gaseous LaCl3(OH2)⁺, doublet, cation of: aquatrichlorolanthanum
functional: ωB97X-D3(BJ)
shortest distance from the central lanthanum atom to a ligand chlorine atom: 2.524 Å
longest La–Cl distance from the central atom to a ligand: 2.690 Å
La–O distance: 2.549 Å
smallest angle subtended at lanthanum by two bonded chlorine atoms: 58 deg
max. bond angle Cl-La-Cl: 120 deg
minimum bond angle θ(Cl–La–O): 105 deg

gaseous LaCl3(C2H4)⁺, doublet, cation of: trichloro(ethylene)lanthanum
functional: ωB97X-D3(BJ)
shortest distance from the central lanthanum atom to a ligand chlorine atom: 2.526 Å
longest La–Cl distance from the central atom to a ligand: 2.740 Å
shortest distance from the central lanthanum atom to a ligand carbon atom: 3.873 Å
longest La–C distance from the central atom to a ligand: 3.905 Å
smallest C2H4-La-Cl angle: 40 degrees
largest C2H4-La-Cl angle: 77 degrees

gaseous LaCl2(SMe)⁺, doublet, rearranged, cation of: dichloro(methanethiolato)lanthanum
functional: ωB97X-D3(BJ)
shortest La–Cl distance: 2.522 Å
La–S distance: 2.911 Å

gaseous LaCl3(OMe2)⁻, doublet, anion of: trichloro(dimethyl ether)lanthanum
functional: ωB97X-D3(BJ)
shortest distance from the central lanthanum atom to a ligand chlorine atom: 2.677 Å
longest La–Cl distance from the central atom to a ligand: 2.709 Å
La–O distance: 2.687 Å
smallest angle subtended at lanthanum by two bonded chlorine atoms: 106 deg
max. bond angle Cl-La-Cl: 121 deg
minimum bond angle θ(Cl–La–O): 75 deg

gaseous LaCl3(NCMe)⁺, doublet, cation of: (acetonitrile)trichlorolanthanum
functional: ωB97X-D3(BJ)
shortest distance from the central lanthanum atom to a ligand chlorine atom: 2.532 Å
longest La–Cl distance from the central atom to a ligand: 2.703 Å
La–N distance: 2.578 Å
smallest angle subtended at lanthanum by two bonded chlorine atoms: 58 deg
max. bond angle Cl-La-Cl: 119 deg
minimum bond angle θ(Cl–La–N): 112 deg